r2SCAN+rVV10 gives a polar orthorhombic Hf0.5Zr0.5O2(111) thin film (space group Pca2_1) with platinum (111) top and bottom electrodes shorted together (6 cation planes thick, ordered alloy, fcc Pt strained to fit the film, abrupt single-domain model, polarization counted from cubic fluorite, with Al in place of all the outermost cations and 1/2 O removed for each outermost cation at its top interface, polarized toward the top interface) (remark: not checked against measurements) a mean bulk cation–anion polar displacement along the out-of-plane direction of 0.17 Å. r2SCAN+rVV10 gives wurtzite Al0.67Sc0.33N(0001) sandwiched between short-circuited Co(0001) electrodes (8 cation planes thick, ordered alloy with zigzag chains of the rarer cation, hcp Co strained to fit the film, abrupt single-domain model) (remark: not checked against measurements) a mean bulk cation–anion polar displacement along the out-of-plane direction of 0.50 Å.